Computed values

r²SCAN on HSE06 geometries gives interstitial Ta (Ta(i)) in beta-Si3N4 (space group P63/m) (charge +2, spin 3/2, about S6 symmetry, nucleus: N with 3 Si at 1.72 to 1.74 Å, 3.28 Å from the atom with the most spin, mean of 6 alike) a ¹⁴N NQCC of -2.24 MHz and a local spin population from Voronoi analysis of 0.036 electrons.